First-principles data

crystal & space group & system & theory & remark & energy of formation [eV per atom] \\
\hline
cubic CoSiC & F$\bar{4}$3m & - & GGA-PBEsol & - & 0.8 \\
hexagonal ordered W$_{0.5}$Mo$_{0.5}$S$_2$ & P$\bar{6}$m2 & - & rVV10 & - & -0.9 \\
rhombohedral Cd$_2$SnGeO$_6$ & R3 & - & LDA & doubtful: it includes the strain energy of another functional's geometry & -1.7 \\
rhombohedral CrTiCN & R3m & - & PET-OMat-S (machine-learned potential) & - & -0.7 \\
tetragonal Mg$_2$CdZnO$_4$ & P4mm & - & GGA-PBEsol & - & -1.9 \\
Al5GaAs6 & P31m & - & GGA-PBE & - & -0.5 \\
tetragonal Hf$_3$NbO$_8$ & I$\bar{4}$2m & - & r²SCAN & doubtful: it includes the strain energy of another functional's geometry & -3.5 \\
rhombohedral Li$_2$TaNbO$_6$ & R3 & - & GGA-PBE & doubtful: it includes the strain energy of another functional's geometry & -2.6 \\
rhombohedral ordered Mg$_{0.5}$Zn$_{0.5}$O & R$\bar{3}$m & - & vdW-DF-cx & - & -2.2 \\
trigonal VTaNbC$_3$ & P$\bar{3}$m1 & P$\bar{3}$m1-type order, 33% pairs of dissimilar atoms & vdW-DF-cx & doubtful: it includes the strain energy of another functional's geometry & -0.6 \\
A15 Zr$_3$Au & - & - & SevenNet-0 (machine-learned potential) & - & -0.3 \\
orthorhombic Li$_{12}$Sc$_4$SO$_{11}$ & Amm2 & - & r2SCAN+rVV10 & - & -2.3 \\